Calculated properties

With r²SCAN, we obtain for monoclinic YIn<sub>2</sub>GaN<sub>4</sub> (010) (Cm, no. 8) (5.4 Å film) an E<sub>vac</sub> − E<sub>CBM</sub> of 3.76 eV.
As measured, MnO2 (β, P42/mnm) has an electron affinity of 5.29 eV (pyrolytic, high vacuum after heat treatment). With LDA, we obtain for R-MnO<sub>2</sub> (100) (4.5 Å film) (remark: not the ground state) an E<sub>vac</sub> − E<sub>CBM</sub> of 6.50 eV.
With WC, we obtain for a sheet of Bi2Te3 an E<sub>vac</sub> − E<sub>CBM</sub> of 4.63 eV.
Calculations on 2H-AlP (11-20) (7.7 Å film) with HSE06 yield an E<sub>vac</sub> − E<sub>CBM</sub> of 3.75 eV.